DFT results

Formula; Symmetry; Method; Maximum atomic magnetic moment μ_max [Bohr magnetons]; Magnetic polarization J [T]; Absolute spin polarisation at the Fermi level [%]; Energy of the lowest non-ferromagnetic order relative to the ferromagnetic state [meV per magnetic atom]
HfPaBa2O6; Fm-3m; DFT (PBE); 0.67; 0.07; 87; 3